Calculated properties

With transition-state theory on rev-vdW-DF2//r²SCAN+rVV10, we obtain for trimethylindium adsorbed on a full inhibitor layer of butanethiol (bound by BuSH → C4H9S* + ½ H2; 5.6 per nm²) on bare TiN(100) (1.78 nm² cell, gas at 10 Pa) (remark: not checked against measurements; its electronic state is in doubt; the reference layer relaxed to a lower form; with estimated vibrations) a log10 of the equilibrium fractional coverage by the intact molecule at 250 °C, ignoring reactions of -9.9.
Calculations on the reaction HfCp(NMe2)3 → C11H22HfN3* + H* (by C-H scission; HfCp(NMe2)3 = (cyclopentadienyl)tris(dimethylamido)hafnium) at a full inhibitor layer of butanethiol (bound by BuSH → C4H9S* + ½ H2; 6.1 per nm²) on bare W(110) (1.48 nm² cell, gas at 10 Pa) with transition-state theory on r²SCAN+rVV10 (remark: not checked against measurements; from a constrained structure, not a true saddle; the final products' energy is unknown; with estimated vibrations) yield a lg(r_net / s⁻¹) per site, competing pathways excluded, T = 150 °C of -103.9, a lg(r_net / s⁻¹) per site, competing pathways excluded, T = 250 °C of -85.4 and a lg(r_net / s⁻¹) per site, competing pathways excluded, T = 350 °C of -72.8.
With transition-state theory on r²SCAN+rVV10, we obtain for the reaction [C2H5O]* + MoCl5 → Cl* + [C2H5O]MoCl4 at a full inhibitor layer of ethanol (bound by EtOH → C2H5O* + H*; 5.1 per nm²) on bare C54-TiSi2(001) slab (1.57 nm² supercell, gas pressure 10 Pa) (remark: not checked against measurements; an unconfirmed saddle; the adsorbed precursor is ionized, so this holds only at about one per cell; the separated products may be too high; the slab has a lower form; with estimated vibrations) a lg(r_net / s⁻¹) per site, competing pathways excluded, T = 250 °C of 2.7, a lg(r_net / s⁻¹) per site, competing pathways excluded, T = 400 °C of 2.1 and a lg(r_net / s⁻¹) per site, competing pathways excluded, T = 550 °C of 1.3.
Calculations on the reaction [C6H6N]* + MoCl5 → Cl* + [C6H6N]MoCl4 at a full inhibitor layer of aniline (bound by aniline + OH* → C6H6N* + H2O; 4.6 per nm²) on hydroxylated monoclinic HfO2(-111), with 2.3 terminal OH and 2.3 bridging OH per nm² (1.31 nm² cell, gas at 10 Pa) with transition-state theory on optB88-vdW//r²SCAN+rVV10 (remark: not checked against measurements; a higher saddle may lie on the way; an unconfirmed saddle; with estimated vibrations) yield an Arrhenius activation energy referenced to the adsorbed state at 400 °C of 3.39 eV, a log10[k(400 °C)/s⁻¹] for the adsorbed precursor state reacting of -13.4, a log10 of the backward rate constant (s⁻¹) at 400 °C of -17.7 and a log10 of the reactive sticking coefficient at 400 °C of -25.4.
With transition-state theory on optB88-vdW//r²SCAN+rVV10, we obtain for the reaction Ru(dmbd)(CO)3 → Ru(dmbd)(CO)2* + CO (Ru(dmbd)(CO)3 = tricarbonyl(2,3-dimethylbutadiene)ruthenium) on H/Si(110) (1 H on each first-layer Si) (1.25 nm² supercell, gas pressure 10 Pa) (remark: r2SCAN+rVV10 missed its lab check on sticking probabilities) a lg(r_net / s⁻¹) per site, competing pathways excluded, T = 150 °C of -11.8, a lg(r_net / s⁻¹) per site, competing pathways excluded, T = 250 °C of -9.6, a lg(r_net / s⁻¹) per site, competing pathways excluded, T = 350 °C of -8.2 and a lg(r_net / s⁻¹) per site, competing pathways excluded, T = 450 °C of -7.1.
Calculations on the reaction C6H9* + H2O → BuCCH + OH* at a full inhibitor layer of 1-hexyne (bound by BuCCH → C6H9* + ½ H2; 6.3 per nm²) on clean (0001) facet of Ru (1.57 nm² supercell) with r²SCAN+rVV10 (remark: this method missed its lab check on layers' densities and losses; a higher saddle may lie on the way; a lower path may exist) yield an activation barrier relative to the adsorbed state of 1.51 eV and a saddle-point energy relative to the isolated reactants of 1.33 eV.
With r²SCAN+rVV10, we obtain for MoOCl4 adsorbed on (101)-oriented α-cristobalite SiO2 capped with 4.9 NH2 per nm² of surface (1.63 nm² supercell) (remark: not checked against measurements; the slab has a lower form; the surface is metastable, as it has a lower form) a molecular adsorption energy, E(surface + molecule) − E(surface) − E(molecule) of -1.28 eV.
With transition-state theory on rev-vdW-DF2//r²SCAN+rVV10, we obtain for the reaction Hf(NMe2)4 → Hf(NMe2)3* + NMe2* (Hf(NMe2)4 = tetrakis(dimethylamido)hafnium) at a full inhibitor layer of aniline (bound by aniline → C6H6N* + ½ H2; 3.9 per nm²), less one molecule per cell, on clean (100) facet of Cu (1.01 nm² supercell, gas pressure 10 Pa) (remark: not checked against measurements; with estimated vibrations) a log10[k(250 °C)/s⁻¹] for the adsorbed precursor state reacting of -5.4.
Calculations on MoCl5 adsorbed on a full inhibitor layer of benzenethiol (bound by PhSH → C6H5S* + ½ H2; 2.0 per nm²) on clean (110) facet of Mo (1.54 nm² supercell) with transition-state theory on r²SCAN+rVV10 (remark: not checked against measurements; with estimated vibrations) yield a log10(A_des / s⁻¹) for molecular desorption at 400 °C of 18.1.
With r²SCAN+rVV10, we obtain for tetrakis(tert-butoxo)hafnium adsorbed on amorphous Si2N2O surface model with NH2, OH and NH groups at respective areal densities of 1.7, 3.4 and 3.4 nm⁻² (1.18 nm² supercell) (remark: a lower, reacted state exists; crowded by its periodic images; one patch of a glass that a learned potential made; the slab has a lower form) a change in surface dipole moment per simulation cell upon adsorption (positive when its positive end faces outward) of 0.07 e Å, a zero-point energy correction to the adsorption energy of 0.10 eV and a molar entropy of adsorption (harmonic) at 250 °C and 1 bar of -283 J/(mol K).
Calculations on the reaction [C2H5O]* + Hf(NMe2)4 → NMe2* + [C2H5O]Hf(NMe2)3 (Hf(NMe2)4 = tetrakis(dimethylamido)hafnium) at a full inhibitor layer of ethanol (bound by EtOH + OH* → C2H5O* + H2O; 5.7 per nm²), less one molecule per cell, on wz-CoO(0001) with 5.7 bridging OH nm⁻², as a model of the native oxide on cobalt (1.40 nm² supercell, gas pressure 10 Pa) with transition-state theory on rev-vdW-DF2//r²SCAN+rVV10 (remark: not checked against measurements; from a constrained structure, not a true saddle; in the adsorbed product the ligand only bridges to the surface; other bonds change too; this method nearly closes the oxide's gap; with estimated vibrations) yield a lg(r_net / s⁻¹) per site, competing pathways excluded, T = 150 °C of -15.2, a lg(r_net / s⁻¹) per site, competing pathways excluded, T = 250 °C of -13.3 and a lg(r_net / s⁻¹) per site, competing pathways excluded, T = 350 °C of -12.0.
With transition-state theory on HSE06-D3(BJ)//r²SCAN+rVV10, we obtain for bis(ethylbenzene)molybdenum adsorbed on β-Si3N4(0001) with mixed OH/NH termination (6.0 and 6.0 groups per nm², respectively) (1.50 nm² supercell) (remark: not checked against measurements; the slab has a lower form) an Arrhenius desorption activation energy of the intact molecule at 250 °C of 0.87 eV, a log10[k_des,mol (s⁻¹)] at 150 °C of 7.8, a log10[k_des,mol (s⁻¹)] at 250 °C of 9.8, a log10[k_des,mol (s⁻¹)] at 350 °C of 11.1 and a log10[k_des,mol (s⁻¹)] at 450 °C of 12.1.
Calculations on MoCl5 adsorbed on a full inhibitor layer of trimethoxy(phenyl)silane (bound by SiPh(OMe)3 + H* → SiC8H11O2* + CH4O; 1.8 per nm²), less one molecule per cell, on amorphous Al2O3 with 7.2 OH/nm² (1.11 nm² supercell) with transition-state theory on optB88-vdW//r²SCAN+rVV10 (remark: not checked against measurements; one patch of a glass that a learned potential made; the slab has a lower form; with estimated vibrations) yield an Arrhenius desorption activation energy of the intact molecule at 400 °C of 1.71 eV, a log10[k_des,mol (s⁻¹)] at 250 °C of 1.7, a log10[k_des,mol (s⁻¹)] at 400 °C of 5.4 and a log10[k_des,mol (s⁻¹)] at 550 °C of 7.7.
Calculations on the reaction Ru(EtCp)2 → C14H17Ru* + H* (by C-H scission; Ru(EtCp)2 = bis(ethylcyclopentadienyl)ruthenium) at a full inhibitor layer of trimethoxy(propyl)silane (bound by Si(nPr)(OMe)3 → SiC6H15O3* + ½ H2; 1.4 per nm²) on clean (0001) facet of Co (1.47 nm² supercell) with optB88-vdW//r²SCAN+rVV10 (remark: not checked against measurements; an unconfirmed saddle; the inhibitors move aside, over an unknown barrier) yield a saddle-point energy relative to the isolated reactants of -0.22 eV, an activation barrier relative to the adsorbed state of 0.94 eV and a ΔE_TS = E_TS(with inhibitor) − E_TS(without inhibitor), best site on each surface of 0.23 eV.
With r²SCAN+rVV10, we obtain for H2 adsorbed on amorphous MoO3 with 4.1 OH per nm² (a model of molybdenum's native oxide), carrying the product of Mo(cht)(CO)3 → Mo(cht)(CO)2* + CO (1.46 nm² supercell) (remark: one patch of a glass that a learned potential made; the precursor's own reaction is doubtful; the reference surface relaxed to a lower form) a change in surface dipole moment per simulation cell upon adsorption (positive when its positive end faces outward) of 0.01 e Å, a zero-point energy correction to the adsorption energy of 0.05 eV and a molar entropy of adsorption (harmonic) at 250 °C and 1 bar of -73 J/(mol K).
Calculations on the reaction [C6H5N]H* + Zr(NMe2)4 → [C6H5N]Zr(NMe2)3* + HNMe2 (Zr(NMe2)4 = tetrakis(dimethylamido)zirconium) at a full inhibitor layer of aniline (bound by aniline + OH* → C6H6N* + H2O; 2.3 per nm²), less one molecule per cell, on hydroxylated ZrO2(-111) in the monoclinic phase, with 4.5 bridging OH/nm² (1.33 nm² supercell) with r²SCAN+rVV10 yield a Bader partial charge on the reacting H atom in the transition-state structure of 0.45 e and a Bader partial charge on the reacting Zr atom in the transition-state structure of 2.49 e.
With RPBE//r²SCAN+rVV10, we obtain for tricarbonyl(trimethylenemethane)ruthenium adsorbed on clean (110) facet of Ta (1.23 nm² supercell) (remark: not checked against measurements; the adsorbed molecule has a nearly broken bond) a molecular adsorption energy, E(surface + molecule) − E(surface) − E(molecule) of -4.53 eV.
Calculations on the reaction O-H* + Ru(EtCp)(dmpd) → O-Ru(dmpd)* + EtCpH (Ru(EtCp)(dmpd) = (2,4-dimethylpentadienyl)(ethylcyclopentadienyl)ruthenium) on amorphous TiO2 with 4.1 OH/nm² (1.46 nm² supercell, gas pressure 10 Pa) with transition-state theory on rev-vdW-DF2//r²SCAN+rVV10 (remark: this method missed its lab check on sticking probabilities; one patch of a glass that a learned potential made) yield a log10[k(250 °C)/s⁻¹] for the adsorbed precursor state reacting of -2.5.